Simulation summary

formula, space group, case, theory, remark, result, experiment
MoAs2Te2, "P3m1, No. 156", temperature: 300, Boltzmann equation in the hybrid HSE06+D3, without scattering by electrons, "average κL at room temperature (HSE06, BTE) 11.21 W m⁻¹ K⁻¹; lattice thermal conductivity along the least conductive direction at room temperature (BTE, HSE06) 2.02 W m⁻¹ K⁻¹; κL,max/κL,min at room temperature (HSE06, BTE) 7.84", -
PdCr2F8, "P-1, No. 2", temperature: 300, Boltzmann equation in the hybrid HSE06, without scattering by spins, "average κL at room temperature (HSE06, BTE) 5.88 W m⁻¹ K⁻¹; HSE06 lattice thermal conductivity along the least conductive direction at room temperature 3.43 W m⁻¹ K⁻¹; lattice thermal conductivity anisotropy κ_max/κ_min at room temperature (HSE06) 2.1", -
ThOs2P2, "Pnma, No. 62", temperature: 300, Boltzmann equation in the hybrid HSE06, -, "average κL at room temperature (HSE06, BTE) 12.74 W m⁻¹ K⁻¹; lattice thermal conductivity along the least conductive direction at room temperature (BTE, HSE06) 11.10 W m⁻¹ K⁻¹; κL,max/κL,min at room temperature (HSE06, BTE) 1.37; mean frequency-normalised phonon linewidth at room temperature from HSE06 Boltzmann transport 0.57 %; fractional contribution of the wave-like channel to κph at room temperature (BTE, HSE06 force constants) 1.12 %", -
NaLiBaGaAlO2N2, P2/m, temperature: 300, Boltzmann equation in the hybrid HSE06, -, "average κL at room temperature (HSE06, BTE) 6.15 W m⁻¹ K⁻¹; HSE06 lattice thermal conductivity along the least conductive direction at room temperature 3.80 W m⁻¹ K⁻¹; lattice thermal conductivity anisotropy κ_max/κ_min at room temperature (HSE06) 2.8; mode-averaged phonon linewidth normalized by frequency at room temperature with the HSE06 hybrid functional 1.3 %; fractional contribution of the wave-like channel to κph at room temperature (BTE, HSE06 force constants) 4.00 %", -
PdPt4S5, "P42/mmc, No. 131", temperature: 300, Boltzmann equation in the hybrid HSE06, -, "average κL at room temperature (HSE06, BTE) 55.54 W m⁻¹ K⁻¹; lattice thermal conductivity along the least conductive direction at room temperature (BTE, HSE06) 33.14 W m⁻¹ K⁻¹; κL,max/κL,min at room temperature (HSE06, BTE) 2.01; mean frequency-normalised phonon linewidth at room temperature from HSE06 Boltzmann transport 0.20 %; fractional contribution of the wave-like channel to κph at room temperature (BTE, HSE06 force constants) 1.00 %", -
G-lanthanum disilicate, -, temperature: 300, Boltzmann equation in the hybrid HSE06, -, "average κL at room temperature (HSE06, BTE) 1.44 W m⁻¹ K⁻¹; lattice thermal conductivity along the least conductive direction at room temperature (BTE, HSE06) 1.38 W m⁻¹ K⁻¹; κL,max/κL,min at room temperature (HSE06, BTE) 1.09; mean frequency-normalised phonon linewidth at room temperature from HSE06 Boltzmann transport 3.02 %; fractional contribution of the wave-like channel to κph at room temperature (BTE, HSE06 force constants) 32.12 %", -
kyanite-type Al2GeO5, -, temperature: 300, Boltzmann equation in the hybrid HSE06, -, "average κL at room temperature (HSE06, BTE) 20.67 W m⁻¹ K⁻¹; lattice thermal conductivity along the least conductive direction at room temperature (BTE, HSE06) 18.31 W m⁻¹ K⁻¹; κL,max/κL,min at room temperature (HSE06, BTE) 1.27; mean frequency-normalised phonon linewidth at room temperature from HSE06 Boltzmann transport 0.84 %; fractional contribution of the wave-like channel to κph at room temperature (BTE, HSE06 force constants) 3.15 %", -
Li2MgSc4Ge2Si6O24, "P-1, No. 2", temperature: 300, Boltzmann equation in the hybrid HSE06, -, "average κL at room temperature (HSE06, BTE) 4.67 W m⁻¹ K⁻¹; HSE06 lattice thermal conductivity along the least conductive direction at room temperature 2.59 W m⁻¹ K⁻¹; lattice thermal conductivity anisotropy κ_max/κ_min at room temperature (HSE06) 2.9; mode-averaged phonon linewidth normalized by frequency at room temperature with the HSE06 hybrid functional 2.0 %; fractional contribution of the wave-like channel to κph at room temperature (BTE, HSE06 force constants) 14.52 %", -
Be5H2Se4, I-4, "temperature: 300, grain: 20", Boltzmann equation in the hybrid HSE06, -, "average κL at room temperature (HSE06, BTE) 30.18 W m⁻¹ K⁻¹; lattice thermal conductivity along the least conductive direction at room temperature (BTE, HSE06) 29.80 W m⁻¹ K⁻¹; κL,max/κL,min at room temperature (HSE06, BTE) 1.02; mean frequency-normalised phonon linewidth at room temperature from HSE06 Boltzmann transport 0.45 %; fractional contribution of the wave-like channel to κph at room temperature (BTE, HSE06 force constants) 0.25 %; average lattice thermal conductivity at room temperature for a grain size of 20 nm (HSE06) 4.3 W m⁻¹ K⁻¹", -
beta-boron oxide, "Cmc21, No. 36", temperature: 300, Boltzmann equation in the hybrid HSE06, -, "average κL at room temperature (HSE06, BTE) 120.50 W m⁻¹ K⁻¹; lattice thermal conductivity along the least conductive direction at room temperature (BTE, HSE06) 108.63 W m⁻¹ K⁻¹; κL,max/κL,min at room temperature (HSE06, BTE) 1.17; mean frequency-normalised phonon linewidth at room temperature from HSE06 Boltzmann transport 0.32 %; fractional contribution of the wave-like channel to κph at room temperature (BTE, HSE06 force constants) 0.29 %", B2O3 (amorphous): thermal conductivity 0.58 W/(m K) (300 K)
Sr2HgGe, Fm-3m, temperature: 300, Boltzmann equation in the hybrid HSE06, -, "average κL at room temperature (HSE06, BTE) 0.88 W m⁻¹ K⁻¹; lattice thermal conductivity along the least conductive direction at room temperature (BTE, HSE06) 0.88 W m⁻¹ K⁻¹; κL,max/κL,min at room temperature (HSE06, BTE) 1.00; mean frequency-normalised phonon linewidth at room temperature from HSE06 Boltzmann transport 5.78 %; fractional contribution of the wave-like channel to κph at room temperature (BTE, HSE06 force constants) 13.89 %", -
Ga2GeO5, Pbcm, temperature: 300, Boltzmann equation in the hybrid HSE06, -, "average κL at room temperature (HSE06, BTE) 12.49 W m⁻¹ K⁻¹; HSE06 lattice thermal conductivity along the least conductive direction at room temperature 7.93 W m⁻¹ K⁻¹; lattice thermal conductivity anisotropy κ_max/κ_min at room temperature (HSE06) 2.5; mode-averaged phonon linewidth normalized by frequency at room temperature with the HSE06 hybrid functional 1.5 %; fractional contribution of the wave-like channel to κph at room temperature (BTE, HSE06 force constants) 3.80 %", -